non-crystalline HfO2 with 6.7 surface OH groups per square nanometer, reaction [C6H6N]* + Hf(MeCp)2Me2 → Me* + [C6H6N]Hf(MeCp)2Me (Hf(MeCp)2Me2 = dimethylbis(methylcyclopentadienyl)hafnium) at a full inhibitor layer of aniline (bound by aniline + OH* → C6H6N* + H2O; 4.2 per nm²), less one molecule per cell,, simulation cell cross-section 1.19 nm² / optB88-vdW//r2SCAN+rVV10 (remark: not checked against measurements; from a constrained structure, not a true saddle; one patch of a glass that a learned potential made) / transition-state energy relative to the separated reactants: 0.71 eV / Ea from the adsorbed state: 1.76 eV
LiF(100) slab, ligand transfer F* + HCl → Cl* + HF, which hands Cl to a top Li atom (originally bonded to 5 F), 1.18 nm^2 surface supercell / r2SCAN+rVV10 (remark: not checked against measurements) / adsorption energy of the unreacted molecule (negative = exothermic): -0.33 eV / ΔEr from isolated reactants to desorbed products: 0.29 eV / ΔE_rxn (separated reactants → adsorbed products, before desorption): -0.13 eV / product desorption energy: 0.43 eV